First-principles data

CsMnF5 (Immm)
functional: r2SCAN+U
ΔH<sub>f</sub>: -2.74 eV per atom

NaTaWS4 (P2/m), no spin
functional: DFT (r2SCAN)
average volume per atom: 18.4 Å^3/atom